DFT (PBEsol) run on Fe2AgAl3 [P4/mmm, No. 123] finished: energy of formation = -0.29 eV/atom
HSE06 hybrid DFT run on Ti6AuAs2 [P31m, No. 157] finished: density of states within about 0.4 eV of the Fermi level = 0.511 states/eV per atom
PET-OMat-S (machine-learned potential) run on Ag4PtCu3 [C2/m, No. 12] finished: shear modulus (Hill average) = 35.57 GPa, Young's modulus (Hill average) = 97.16 GPa, highest zone-centre vibration of the computed cell = 226.8 cm⁻¹, energy of mixing from Pt5Cu3 and Ag5Cu3 in the R-3m structure = -2.698 meV/atom, Poisson's ratio (Hill average) = 0.366, longitudinal speed of sound in a polycrystal = 3.901 km/s
r2SCAN meta-GGA run on Ca3RhSn3 [C2/m] finished: lattice constant a = 11.29 Å, lattice constant b = 4.630 Å, lattice constant c = 15.22 Å, density = 5.131 g/cm³, mean distance to the nearest neighbour = 2.926 Å, β of the conventional cell = 109.5 °
DFT (PBEsol) run on W3B2 [P4/mbm, No. 127], neutral boron monovacancy, W-rich limit, 30-atom supercell finished: defect formation energy = 0.40 eV
r2SCAN meta-GGA run on In2Al2N3As [Pm, No. 6], neutral aluminum monovacancy (site 3 of 4), calculated in a cell of 32 atoms finished: mean outward shift of the defect site's first shell of neighbours = 0.115 Å, largest shift of a host atom = 0.764 Å
HSEsol run on CdAs2 [P21/c], (001) surface, 8.2 Å film (remark: doubtful: the cells may differ in a second way, such as a distortion that only some of them made, so their differences needn't come from the stated change) finished: electron affinity = 3.92 eV
DFT (PBEsol) run on MgInAl [P4/nmm, No. 129], (100) face, 10.8 Å thick film finished: work function = 3.92 eV
DFT (PBEsol) run on CrFe3Ir4 [I4/mmm, No. 139] (remark: doubtful) finished: energy of formation = -0.10 eV/atom
optPBE-vdW run on Ba3BiO [R-3m, No. 166], antimony substituting for bismuth, sublattice concentration 1/7 (remark: doubtful: it includes the strain energy of another functional's geometry) finished: substitution energy = -0.23 eV
r²SCAN+SOC run on Pd9CuBi2 [P4/mmm], neutral Cu-on-Bi antisite, 24-atom cell finished: density of states within about 0.4 eV of the Fermi level = 0.806 states/eV per atom
SOGGA run on Hf5Ga2C3 [P-1, No. 2], neutral hafnium self-interstitial, calculated in a cell of 30 atoms finished: density of states within about 0.4 eV of the Fermi level = 0.262 states/eV per atom
PET-MAD-S 1.6 (machine-learned potential) run on TaZn3 [P4/mmm, No. 123], gallium substituting for zinc (next to 4 Ta and 8 Zn), sublattice concentration 1/24 finished: substitution energy = -0.03 eV
DFT-LDA run on CoSn4 [Ccce, No. 68], (010) face, 17.2 Å thick film (remark: doubtful) finished: density of states within about 0.2 eV of the Fermi level = 0.400 states/eV per atom
r2SCAN meta-GGA run on KB2SbO6 [R-3, No. 148], neutral interstitial lithium atom, calculated in a cell of 40 atoms finished: largest shift of a host atom = 0.299 Å
DFT (PBEsol) run on Pt3AgCu8 [Pmmm, No. 47], palladium substituting for platinum (next to 12 Cu), sublattice concentration 1/12 finished: density of states within about 0.4 eV of the Fermi level = 0.455 states/eV per atom
HSE03 run on LuCuAs2 [P4/nmm, No. 129] finished: density of states within about 0.2 eV of the Fermi level = 0.161 states/eV per atom
rev-vdW-DF2 run on Li2H6PtO6 [P-3, No. 147], ultrathin sheet, layer count 1 finished: energy of formation = -1.16 eV/atom
r2SCAN meta-GGA run on LaAg6Al2 [P4/mmm], Ga substituting for Al, 1 in 8 finished: lattice constant a = 4.540 Å, lattice constant c = 8.597 Å, mean distance from the doped site to its 5 nearest neighbours = 2.611 Å, change in volume per atom = -0.202 %
DFT (PBEsol) run on WNbS4 [P-6m2, No. 187], iron substituting for niobium, sublattice concentration 1/4 finished: density of states within about 0.4 eV of the Fermi level = 0.186 states/eV per atom
HSE06 hybrid DFT run on Cs4RuO4 [C2/m], (010) surface, 13.2 Å film finished: mean distance to the nearest neighbour = 2.296 Å, distance between the film's outermost nuclei = 12.29 Å, shortest distance between two atoms = 1.802 Å
r2SCAN meta-GGA run on Al2NP [Pmc21, No. 26] finished: hole mass (harmonic mean over directions) = 0.449 m_e
DFT (PBEsol) run on YFeIn5 [P4/mmm, No. 123], neutral interstitial boron atom, calculated in a cell of 28 atoms finished: density of states within about 0.4 eV of the Fermi level = 0.466 states/eV per atom, spin polarisation near the Fermi level = -5.99 %, net spin moment of the cell = 0.211 μB, largest spin moment on one atom = 1.690 μB
HSE06+D3 run on CdClI [P21/m, No. 11] finished: calculated band gap = 3.48 eV
r2SCAN meta-GGA run on Al4N3P [Pm, No. 6], neutral nitrogen monovacancy (site 2 of 3), calculated in a cell of 32 atoms finished: mean outward shift of the defect site's first shell of neighbours = 0.078 Å, largest shift of a host atom = 0.222 Å
DFT-LDA run on Y2PbTe4 [P-1, No. 2], neutral tellurium monovacancy (4-fold site), pure-element reservoirs, 35-atom supercell (remark: doubtful: it includes the strain energy of another functional's geometry) finished: defect formation energy = 3.34 eV
DFT (PBEsol) run on Hf4ZnGeC2 [P-6m2, No. 187], scandium substituting for hafnium (site 2 of 2), sublattice concentration 1/16 finished: density of states within about 0.4 eV of the Fermi level = 0.441 states/eV per atom
SOGGA run on NpOSe [P4/nmm, No. 129] finished: largest spin moment on one atom = 3.184 μB
HSE06 hybrid DFT run on Mg2ScSn3 [Cmmm, No. 65], (100) face, 4.5 Å thick film (remark: doubtful) finished: density of states within about 0.2 eV of the Fermi level = 0.626 states/eV per atom
r²SCAN+rVV10 run on 1T-PtS2, iron substituting for platinum, sublattice concentration 1/9 (remark: doubtful: the moment doesn't fit the electron count, so bands are partly filled on this k-mesh) finished: net spin moment of the cell = 1.465 μB, largest spin moment on one atom = 1.447 μB
DFT (PBEsol) run on TaW7 [Pm-3], Hf substituting for Ta, 1 in 8 (remark: doubtful) finished: density of states within about 0.4 eV of the Fermi level = 0.514 states/eV per atom
MACE-MPA-0 (machine-learned potential) run on MgIn2Se4 [Fd-3m], neutral Mg vacancy, 28-atom cell, from the pure elements finished: defect formation energy = 3.07 eV